Simulation summary

DFT (PBEsol) run on rhombohedral BiFeO3 in R3c, neutral F in an interstitial position, calculated in a cell of 30 atoms finished: largest shift of a host atom = 0.537 Å
PBE+D3(BJ) run on monoclinic ordered In0.75Ga0.25Se in Pm finished: formation energy = -0.49 eV per atom